Y₁₀Ga₃Sb₃ (P6̄2m) by r2SCAN → logarithmic derivative of the magnetic moment with respect to volume 3.85, incompressibility K 65.5 GPa
Ba2Co2As2N (P-1) by r2SCAN → logarithmic derivative of the magnetic moment with respect to volume 1.46, incompressibility K 55.9 GPa
Sr₂LaIrO₆ (P2₁/c) by r2SCAN → logarithmic derivative of the magnetic moment with respect to volume 0.05, incompressibility K 134 GPa
CaMnIn₄O₈ (R3m) by r2SCAN+U → logarithmic derivative of the magnetic moment with respect to volume 0.04, incompressibility K 142 GPa
RhPd₂Cu₅ (I4/mmm) by r2SCAN → logarithmic derivative of the magnetic moment with respect to volume 5.54, incompressibility K 178 GPa
TiCuZnIn (Pmmm) by r2SCAN → logarithmic derivative of the magnetic moment with respect to volume 1.87, incompressibility K 108 GPa
Zr₂CrCo₃ (R3̄m) by r2SCAN → logarithmic derivative of the magnetic moment with respect to volume 2.14, incompressibility K 139 GPa
FePd4 (I4/m) by r2SCAN → logarithmic derivative of the magnetic moment with respect to volume 0.13, incompressibility K 183 GPa
NbVFe4 (F-43m) by r2SCAN → logarithmic derivative of the magnetic moment with respect to volume 1.85, incompressibility K 141 GPa
MnCuZnGa (Pmmm) by r2SCAN → logarithmic derivative of the magnetic moment with respect to volume 0.79, incompressibility K 109 GPa
YCrB₄ (Pbam) by r2SCAN → logarithmic derivative of the magnetic moment with respect to volume 2.09, incompressibility K 202 GPa
Ba₄Ir (I4₁/amd) by r2SCAN → logarithmic derivative of the magnetic moment with respect to volume -1.31, incompressibility K 13.9 GPa